Formula; Symmetry; Theory; Result
VCoNiRh; Pmmm; r²SCAN; "interband ε2 at 3 eV 24; interband ε2 at 5 eV 6.9"
Zr5NbN6; C2/m; r²SCAN; "interband ε2 at 3 eV 1.6; interband ε2 at 5 eV 4.0"
BiInNbO6; P4_2nm; r²SCAN; "interband ε2 at 0.5 eV 11; interband ε2 at 0.75 eV 0.81; interband ε2 at 1 eV 0.01; interband ε2 at 1.25 eV 0.08; interband ε2 at 1.5 eV 0.40; interband ε2 at 2 eV 2.9"
W2Fe; I4/mcm; r²SCAN; "interband ε2 at 3 eV 25; interband ε2 at 5 eV 16"
Ba3Mg3Sn8; Immm; r²SCAN; "interband ε2 at 0.5 eV 62; interband ε2 at 0.75 eV 32; interband ε2 at 1 eV 25; interband ε2 at 1.25 eV 19; interband ε2 at 1.5 eV 14; interband ε2 at 2 eV 17"
BaMg9Ag3; C2/m; r²SCAN; "interband ε2 at 3 eV 6.1; interband ε2 at 5 eV 1.8"
NbFeRhPt; Pmmm; r²SCAN; "interband ε2 at 0.5 eV 19; interband ε2 at 0.75 eV 21; interband ε2 at 1 eV 20; interband ε2 at 1.25 eV 27; interband ε2 at 1.5 eV 36; interband ε2 at 2 eV 48"
HfPS; Immm; r²SCAN; "interband ε2 at 0.5 eV 18; interband ε2 at 0.75 eV 8.5; interband ε2 at 1 eV 6.9; interband ε2 at 1.25 eV 5.1; interband ε2 at 1.5 eV 4.1; interband ε2 at 2 eV 4.1"
TiNbInC; P-6m2; r²SCAN; "interband ε2 at 3 eV 17; interband ε2 at 5 eV 13"
DyNiP; P6_3/mmc; r²SCAN; "interband ε2 at 3 eV 5.8; interband ε2 at 5 eV 8.7"
YSc2Al; P4/mmm; r²SCAN; "interband ε2 at 0.5 eV 51; interband ε2 at 0.75 eV 38; interband ε2 at 1 eV 32; interband ε2 at 1.25 eV 38; interband ε2 at 1.5 eV 33; interband ε2 at 2 eV 14"
PdAgAl2; Fm-3m; r²SCAN; "interband ε2 at 0.5 eV 2.9; interband ε2 at 0.75 eV 0.98; interband ε2 at 1 eV 0.58; interband ε2 at 1.25 eV 0.61; interband ε2 at 1.5 eV 4.2; interband ε2 at 2 eV 20"
Sc3Cu6Ga5; Immm; r²SCAN; "interband ε2 at 3 eV 11; interband ε2 at 5 eV 9.4"
Sr3Zn2Ga2; C2/m; r²SCAN; "interband ε2 at 3 eV 7.4; interband ε2 at 5 eV 4.0"
Ru2MoSi; P4/mmm; r²SCAN; "interband ε2 at 0.5 eV 18; interband ε2 at 0.75 eV 19; interband ε2 at 1 eV 18; interband ε2 at 1.25 eV 17; interband ε2 at 1.5 eV 23; interband ε2 at 2 eV 34"
W5P4; I4/m; r²SCAN; "interband ε2 at 0.5 eV 27; interband ε2 at 0.75 eV 22; interband ε2 at 1 eV 19; interband ε2 at 1.25 eV 20; interband ε2 at 1.5 eV 18; interband ε2 at 2 eV 25"
In8Ga3Bi2; C2/m; r²SCAN; "interband ε2 at 3 eV 8.3; interband ε2 at 5 eV 2.1"
Ba2Sr4Sb3O2; I4/mmm; r²SCAN+rVV10; "interband ε2 at 0.5 eV 18; interband ε2 at 0.75 eV 3.7; interband ε2 at 1 eV 4.1; interband ε2 at 1.25 eV 1.3; interband ε2 at 1.5 eV 0.38; interband ε2 at 2 eV 0.80"
ordered SrAg2Ga1.5Al0.5; P-4m2; r²SCAN; "interband ε2 at 3 eV 4.1; interband ε2 at 5 eV 4.5"
Sc2AgZn2; P4/mbm; r²SCAN; "interband ε2 at 0.5 eV 52; interband ε2 at 0.75 eV 35; interband ε2 at 1 eV 20; interband ε2 at 1.25 eV 22; interband ε2 at 1.5 eV 25; interband ε2 at 2 eV 11"
CrFeIr6; P4/mmm; r²SCAN; "interband ε2 at 0.5 eV 166; interband ε2 at 0.75 eV 90; interband ε2 at 1 eV 61; interband ε2 at 1.25 eV 55; interband ε2 at 1.5 eV 45; interband ε2 at 2 eV 40"
BaMgPt2Zn; I-4m2; r²SCAN; "interband ε2 at 0.5 eV 74; interband ε2 at 0.75 eV 52; interband ε2 at 1 eV 32; interband ε2 at 1.25 eV 23; interband ε2 at 1.5 eV 14; interband ε2 at 2 eV 13"
ordered Nb3In0.25Al0.75; Pmmm; r²SCAN; "interband ε2 at 3 eV 21; interband ε2 at 5 eV 11"
Y2CoRhAl4; Amm2; r²SCAN; "interband ε2 at 3 eV 12; interband ε2 at 5 eV 7.6"